Calculations on tetrakis(ethylmethylamido)hafnium adsorbed on a full inhibitor layer of ethanol (bound by EtOH → C2H5O* + ½ H2; 6.7 per nm²) on clean W(110) (surface cell area 1.48 nm², p = 10 Pa) with transition-state theory on rev-vdW-DF2//r2SCAN+rVV10 (remark: not checked against measurements; with estimated vibrations) yield a log10 of the equilibrium fractional coverage by the intact molecule at 250 °C, ignoring reactions of -11.2. Calculations on (cyclopentadienyl)tris(dimethylamido)hafnium adsorbed on a full inhibitor layer of benzotriazole (bound by benzotriazole + NH2* → C6H4N3* + NH3; 3.4 per nm²) on a-Si3N4 slab terminated by NH2 (4.3 nm⁻²) and NH (4.3 nm⁻²) (surface cell area 1.16 nm², p = 10 Pa) with transition-state theory on optB88-vdW//r2SCAN+rVV10 (remark: not checked against measurements; one patch of a glass that a learned potential made; the slab has a lower form; with estimated vibrations) yield a log10 of the equilibrium fractional coverage by the intact molecule at 250 °C, ignoring reactions of -6.4. Calculations on tetrakis(dimethylamido)hafnium adsorbed on a full inhibitor layer of acetylacetone (enol) (bound by Hacac → C5H7O2* + ½ H2; 2.5 per nm²) on clean Ru(0001) (surface cell area 1.57 nm², p = 10 Pa) with transition-state theory on rev-vdW-DF2//r2SCAN+rVV10 (remark: not checked against measurements; with estimated vibrations) yield a log10 of the equilibrium fractional coverage by the intact molecule at 250 °C, ignoring reactions of -8.1. With transition-state theory on rev-vdW-DF2//r2SCAN+rVV10, we obtain for MoOCl4 adsorbed on a full inhibitor layer of aniline (bound by aniline → C6H6N* + ½ H2; 2.6 per nm²), less one molecule per cell, on clean Mo(110) (surface cell area 1.54 nm², p = 10 Pa) (remark: not checked against measurements; with estimated vibrations) a log10 of the equilibrium fractional coverage by the intact molecule at 400 °C, ignoring reactions of 0.0. With transition-state theory on rev-vdW-DF2//r2SCAN+rVV10, we obtain for BCl3 adsorbed on dried a-SiO2 substrate with strained Si exposed at the surface and free OH at 1.4 groups/nm² (surface cell area 1.45 nm², p = 10 Pa) (remark: not checked against measurements; one patch of a glass that a learned potential made; the slab has a lower form) a log10 of the equilibrium fractional coverage by the intact molecule at 250 °C, ignoring reactions of -9.1. With transition-state theory on optB88-vdW//r2SCAN+rVV10, we obtain for tetrakis(dimethylamido)hafnium adsorbed on a full inhibitor layer of acetylacetone (enol) (bound by Hacac + OH* → C5H7O2* + H2O; 2.0 per nm²) on OH-terminated amorphous TiO2 (4.1 OH nm⁻²) (surface cell area 1.46 nm², p = 10 Pa) (remark: not checked against measurements; one patch of a glass that a learned potential made; with estimated vibrations) a log10 of the equilibrium fractional coverage by the intact molecule at 250 °C, ignoring reactions of -7.5. Calculations on tetrakis(dimethylamido)hafnium adsorbed on a full inhibitor layer of acetylacetone (enol) (bound by Hacac + OH* → C5H7O2* + H2O; 3.6 per nm²) on OH-terminated amorphous Al2O3 (7.2 OH nm⁻²) (surface cell area 1.11 nm², p = 10 Pa) with transition-state theory on r2SCAN+rVV10 (remark: not checked against measurements; one patch of a glass that a learned potential made; the slab has a lower form; with estimated vibrations) yield a log10 of the equilibrium fractional coverage by the intact molecule at 250 °C, ignoring reactions of -12.3. Calculations on MoOCl4 adsorbed on a full inhibitor layer of pyridine (bound by pyridine → C5H4N* + ½ H2; 4.5 per nm²) on bare TiN(100) (1.78 nm² cell, gas at 10 Pa) with transition-state theory on rev-vdW-DF2//r2SCAN+rVV10 (remark: not checked against measurements; each molecule is taken to wait as the bound ion; the adsorbed precursor is ionized, so this holds only at about one per cell; with estimated vibrations) yield a log10 of the equilibrium fractional coverage by the intact molecule at 400 °C, ignoring reactions of 0.0. Calculations on (cyclopentadienyl)tris(dimethylamido)hafnium adsorbed on a full inhibitor layer of butanethiol (bound by BuSH + OH* → C4H9S* + H2O; 3.3 per nm²), less one molecule per cell, on OH-terminated amorphous HfO2 (6.7 OH nm⁻²) (surface cell area 1.19 nm², p = 10 Pa) with transition-state theory on ωB97M-V//r2SCAN+rVV10 (remark: not checked against measurements; one patch of a glass that a learned potential made; with estimated vibrations) yield a log10 of the equilibrium fractional coverage by the intact molecule at 250 °C, ignoring reactions of -7.4.